Calculated properties

crystal & symmetry & case & method & result \\
\hline
La2Nb3Si4 & Pnma & - & r2SCAN meta-GGA & mass density 6.24 g/cm3; decomposition energy ΔE$_{d}$ (compound minus competing phases) 48 meV atom⁻¹; E$_{coh}$ per atom 5.81 eV atom⁻¹; DOS at the Fermi level 0.39 per eV per atom \\
τ-MnAl & P4/mmm & (201) surface & r2SCAN meta-GGA & work function φ 4.33 eV \\
Ra2CeRuO6 & Fm-3m & (111) surface & the study of adsorption in HSE06 (starting from r2SCAN's structures) & E$_{ads}$ of H$_{2}$O (HSE06) -1.00 eV \\
MnCu3Sb2 & P4mm & - & r2SCAN meta-GGA & bulk modulus 85 GPa \\
NaSnOF$_{3}$ & P2$_{1}$/c & - & HSE06 hybrid DFT & calculated minimum vertical gap between the valence and conduction bands 4.55 eV; calculated fundamental gap including spin–orbit effects 4.56 eV; mass density 4.28 g/cm3; decomposition energy ΔE$_{d}$ (compound minus competing phases) 77 meV atom⁻¹ \\
Be2C & Fm-3m & (111) surface & r2SCAN+rVV10 & ionization potential 3.54 eV \\
Ba$_{8}$Sr$_{7}$Eu(O$_{2}$)$_{16}$ & P1 & - & r2SCAN meta-GGA & ΔE$_{f}$ -2.07 eV atom⁻¹ \\
BaAc2Al2TiO9 & Cmmm & - & r2SCAN meta-GGA & volume 11.9 Å³/atom \\